First-principles data

We ran DFT (r2SCAN) on KNaTaWO₆ (P4bm, tetragonal) and found that its volume per atom is 12.2 A^3/atom.
When K₆Cu₅O₆ (Cmmm, orthorhombic) is calculated with r2SCAN+U, the volume per atom is 19.5 A^3/atom.